Simulation summary

Mo thermal ALD on Mo(321) with Mo(CO)6 as the precursor and N2H4 as the co-reactant, doses: 10 Pa for 2 s then 100 Pa for 10 s, with 5 s purges | a mean-field microkinetic model on rev-vdW-DF2 (worse than guessing on published processes) (remark: this model missed its lab check; every site acts as a step edge in the model; the model has no sink for the precursor's carbon, so any that stays limits growth; saturation is unsure, as dense layers rebuild the surface; no growth of Mo, with solid C favoured; that may be false, as this functional puts deposition too far uphill; not yet steady) | net growth per cycle (GPC) of Mo at 100 °C 0.15 atoms/nm²